First-principles data

At the PBE0 level, the Lu$_\text{Hf}$–In$_\text{Hf}$ complex in monoclinic HfO$_2$ (remark: the host may rearrange around In_Hf–Lu_Hf(0)) shows a binding energy (In$_\text{Hf}^{0}$ + Lu$_\text{Hf}^{0}$ → (In$_\text{Hf}$-Lu$_\text{Hf}$)$^{0}$, positive means attraction) of 1.32 eV.